the reaction 1/2 [Ta(CH3O)5]2(g) + 5 Al(C2H5)3(g) → Ta(s) + 5 Al(C2H5)2(CH3O)(g) + 5/2 C2H4(g) + 5/2 C2H6(g)
functional: optB88-vdW//rev-vdW-DF2
remark: this method missed its lab check, putting depositions too far uphill
reaction energy without zero-point or thermal corrections: 0.86 eV
reaction free energy at 200 °C with each gas at 1 bar: -2.52 eV
reaction free energy at 300 °C with each gas at 1 bar: -3.20 eV
reaction free energy at 400 °C with each gas at 1 bar: -3.85 eV

reaction Co(EtCp)2(g) + AlI3(g) + 5 H2(g) → CoAl(s) + 7 C2H4(g) + 3/2 I2(g)
functional: optB88-vdW//rev-vdW-DF2
remark: this method missed its lab check, putting depositions too far uphill
reaction energy without zero-point or thermal corrections: 3.38 eV
reaction free energy at 200 °C with each gas at 1 bar: 2.07 eV
reaction free energy at 300 °C with each gas at 1 bar: 1.69 eV
reaction free energy at 400 °C with each gas at 1 bar: 1.34 eV